Within TASK, interstitial O near the interface of Al2O3 on cation-terminated In0.5Ga0.5As(001) (0.7 Å into the In0.5Ga0.5As from interface 2, the lower cation-terminated (001) face of In0.5Ga0.5As against Al2O3, bonded to 1 Al + 1 Ga + 1 In at charge 0, bonded to 1 Al + 1 Ga at charge -2) (remark: one site in one model; shallow levels aren't counted; the defect moves or rebonds away from this site) is found to have a stable defect charge at EF − EV = 0, with EV that of In0.5Ga0.5As of 0.00 e and a most stable defect charge when the Fermi energy is at the bottom of the In0.5Ga0.5As conduction band of -2 e.